When the reaction C7H18NO3Si* + H* → C7H19NO3Si at a full inhibitor layer of (3-aminopropyl)triethoxysilane (bound by APTES + H* → SiC7H18NO2* + C2H6O; 1.7 per nm²) on amorphous HfO2 with 6.7 OH per nm² (1.19 nm² cell) is calculated with transition-state theory on ωB97M-V//r2SCAN+rVV10 (remark: r2SCAN+rVV10 missed its lab check on layers' densities and losses; one patch of a glass that a learned potential made; the loss may only thin the layer; the reference surface relaxed to a lower form), the common logarithm of the net per-site reaction rate in s⁻¹ at 150 °C, competition from other reactions ignored is -27.8, the common logarithm of the net per-site reaction rate in s⁻¹ at 250 °C, competition from other reactions ignored is -18.1, the common logarithm of the net per-site reaction rate in s⁻¹ at 350 °C, competition from other reactions ignored is -11.6 and the common logarithm of the net per-site reaction rate in s⁻¹ at 450 °C, competition from other reactions ignored is -6.9.